Computed values

Calculations on Sc3Pd2Zn (space group P4/mmm) with r²SCAN yield an interband ε2 (0.5 eV) of 60, an interband ε2 (0.75 eV) of 45, an interband ε2 (1 eV) of 25, an interband ε2 (1.25 eV) of 15, an interband ε2 (1.5 eV) of 13 and an interband ε2 (2 eV) of 7.7.
With r²SCAN with spin–orbit coupling, we obtain for Ca2BiF (space group P4/nmm) a valence spin splitting of 0.00 meV, a valence spin splitting coefficient α of 0.00 eV Å, a conduction spin splitting of 0.00 meV and a conduction spin splitting coefficient α of 0.00 eV Å.
Calculations on SrPdP (space group P213) with r²SCAN yield an electrons per atom (filled shells, Pd 4d) of 9.3, a band centre from the Fermi level (filled shells, Pd 4d) of -3.57 eV, an electrons per atom (filled shells, P 3p) of 4.2 and a band centre from the Fermi level (filled shells, P 3p) of -3.29 eV.
Calculations on Y3BiSe2 (space group P-3m1) with r²SCAN+rVV10 yield a field gradient Vzz (Bi) of 4.23 ×10²¹ V/m², a field gradient's asymmetry (Bi) of 0.00, a quadrupole coupling size (Bi) of 43.2 MHz, a highest NQR line (Bi) of 7.20 MHz, a field gradient Vzz (Se) of -2.65 ×10²¹ V/m² and a field gradient's asymmetry (Se) of 0.00.
Calculations on YSc2NiCu2Al3 (space group Amm2) with r²SCAN yield a plasma frequency of 4.14 eV, a rms Fermi velocity of 4.00 ×10⁵ m/s, a resistivity times mean free path of 12.2 ×10⁻¹⁶ Ω m², a lowest plasma frequency of 3.72 eV, a highest plasma frequency of 4.62 eV and a resistivity times mean free path along best axis of 8.96 ×10⁻¹⁶ Ω m².
Calculations on Ta6Nb2Au (space group C2/m) with r²SCAN yield a mean Bader charge (Ta) of 0.16 e, a mean Bader charge (Nb) of 0.33 e and a mean Bader charge (Au) of -1.60 e.
With r²SCAN+rVV10, we obtain for PdClF3 (space group P1) a mean Bader charge (Pd) of 1.62 e, a mean Bader charge (Cl) of 0.05 e and a mean Bader charge (F) of -0.56 e.
With r²SCAN+U, we obtain for Rb3Fe(PO4)2 (space group C2/m) a mean Bader charge (Rb) of 0.87 e, a mean Bader charge (Fe) of 2.08 e, a mean Bader charge (P) of 3.86 e and a mean Bader charge (O) of -1.55 e.
Calculations on La2Ni4GaP3 (space group P-4m2) with r²SCAN yield a bulk modulus of 135 GPa.
With r²SCAN, we obtain for BiInSnO6 (space group P42nm) an electrons per atom (filled shells, O 2p) of 5.0 and a band centre from the valence band top (filled shells, O 2p) of -2.18 eV.
With r²SCAN, we obtain for La3IrPd2Sn3 (space group P-62m) a states at the Fermi level per eV per atom of its element (La 5d) of 0.41, a states at the Fermi level per eV per atom of its element (La 4f) of 0.053, a states at the Fermi level per eV per atom of its element (Ir 5d) of 0.25, a states at the Fermi level per eV per atom of its element (Pd 4d) of 0.10, a states at the Fermi level per eV per atom of its element (Sn 5s) of 0.011 and a states at the Fermi level per eV per atom of its element (Sn 5p) of 0.30.
Calculations on TlPuGeS3 (space group P21/m) with r²SCAN+rVV10 yield a mean Bader basin volume (Tl) of 30.6 Å³, a mean Bader basin volume (Pu) of 20.3 Å³, a mean Bader basin volume (Ge) of 17.9 Å³ and a mean Bader basin volume (S) of 29.3 Å³.